Computed values

* gas-phase dissociative ionization e⁻ + HfCpF2 → HfF2⁺ + Cp + 2 e⁻: r2SCAN-D4//ωB97X-D3(BJ) (remark: not checked against measurements) thermochemical reaction threshold ΔE(0 K) 11.91 eV
* dissociative ionization of gaseous CF3CH2OH into OCH2CF3 + H⁺ + 2 e⁻ by electron impact, parent molecule: 2,2,2-trifluoroethanol: CCSD(T)//ωB97X-D3(BJ) thermochemical reaction threshold ΔE(0 K) 18.16 eV
* the gas-phase dissociative electron attachment e⁻ + OAc → CH3CO + O⁻, parent molecule: the neutral radical of the acetato ligand: PBE0-D3(BJ)//ωB97X-D3(BJ) (remark: not checked against measurements) thermochemical reaction threshold ΔE(0 K) 3.13 eV
* gas-phase ion-pair formation e⁻ + Al(OMe)2 → Al(OMe)⁺ + OCH3⁻ + e⁻: PBE0-D3(BJ)//ωB97X-D3(BJ) (remark: not checked against measurements) thermochemical reaction threshold ΔE(0 K) 9.93 eV